Calculated properties

[DFT-r2SCAN] La₂Ag₄GaAl₃ in #115: average net Bader charge per La atom = 1.54 e, average net Bader charge per Ag atom = -1.43 e, average net Bader charge per Ga atom = -0.11 e, average net Bader charge per Al atom = 0.92 e